crystal & space group & theory & volume per atom [Å^3/atom] \\
\hline
Au1 B4 & R$\bar{3}$m, rhombohedral & GGA-PBEsol & 8.6 \\
Ca1 Mg2 Pt3 & P4/mmm, tetragonal & r²SCAN & 16.9 \\
B1 Mg2 Pt6 & Fm$\bar{3}$m, cubic & DFT-LDA & 14.2 \\
Nb2 O8 Sc1 Y1 & I$\bar{4}$, tetragonal & MACE-MPA-0 (machine-learned potential) & 12.2 \\